{"compound": "tetragonal TiBaO₃", "system": "neutral O self-interstitial (Oᵢ), supercell of 30 atoms", "method": "DFT-HSE06", "theoretical widest band gap in the vicinity of the Fermi level [eV]": 3.445, "theoretical energy gap between occupied and unoccupied states [eV]": 3.445, "measured": "undoped TiBaO3 (perovskite, P4mm): band gap 3.3 eV (approximate)"}
{"compound": "β-Si₃N₄(0001) surface", "space_group": "P6₃/m", "system": "t_film = 5.8 Å", "method": "DFT-PBEsol", "VBM depth below vacuum [eV]": 6.2}
{"compound": "orthorhombic ordered Ge₀.₂₅Si₀.₇₅O₂", "space_group": "Cmmm", "method": "DFT-PBE", "length of lattice vector a [Å]": 6.069, "b lattice parameter [Å]": 6.115, "c-axis lattice parameter [Å]": 5.519}
{"compound": "AgCo", "system": "film, in (112̄0) orientation,, around 8 angstroms thick, outermost silver swapped out for palladium", "method": "DFT-PBEsol", "mean nearest-neighbour distance [Å]": 2.441, "vertical height h between the lowest and highest atoms [Å]": 6.813, "first-neighbor distance from a substitutional site to the film's host atoms [Å]": 2.576}